Simulation summary

bcc sodium, $\mathrm{Cd_{Na}}$ center, 1-in-32 replacement
functional: PBEsol
ΔE$_{sub}$: 0.07 eV